Computed values

[DFT-PBEsol] ErNi2Ge2 (space group I4/mmm, #139): lattice constant a = 3.995 Å, lattice constant c = 9.799 Å, density = 9.128 g/cm³, mean distance to the nearest neighbour = 2.479 Å, shortest distance between two atoms = 2.325 Å; vs expt.: a = 4.016, c = 9.733 Å (CeAl2Ga2 type)
[DFT (r2SCAN)] Ag12Ga3Sn (space group P4/mmm, #123) (remark: doubtful: the k-mesh, or the interpolation on it, may be too coarse): lattice constant a = 4.111 Å, lattice constant c = 16.49 Å